DFT results

Calculations on an unsupported (10-10) nanosheet of 6 cation layers taken from the wurtzite polymorph of GaN (P6_3mc) (bare 2×1 supercell of 33 Å² with 1 Sc substituting for Ga, dopants in cation layer 2 from the surface) with PBEsol on r2SCAN+rVV10 geometries (remark: not checked against measurements) yield a solution energy (taking up rock-salt ScN and giving off wurtzite GaN) of 1.047 eV per Sc and a ΔE_vac(doped) − ΔE_vac(undoped) with ΔE_vac taken as dopant-side face minus far face of -0.20 eV.
Calculations on In adatom on freestanding monolayer 1T-ZrS2 with rev-vdW-DF2 (remark: depends on the cell's size; not checked against measurements) yield a binding energy of the free neutral atom to the sheet (positive if bound) of 2.56 eV.
Calculations on the first intermediate in the aqueous cleavage of the Si-Si bond of SiH(SiH3)F-SiH3 (a cluster model of silicon) by water (helped by H3PO4) (3 further explicit waters, etchant at 1 mol/L, associative path; at this point: adduct) with B3LYP-D4/C-PCM yield an interatomic distance r(Si-Si) for the bond to the departing group of 2.474 Å, a new-bond length d(Si–O) of 1.736 Å and a bond angle between the newly attached and departing groups of 92 °.
Calculations on Mo5Si3 (pentamolybdenum trisilicide) in I4/mcm (W5Si3 prototype) with RPBE yield an a-axis length of 9.722 Å and a cell parameter along the c axis of 4.941 Å. As measured, it has a = 9.643, c = 4.91 Å (D8m).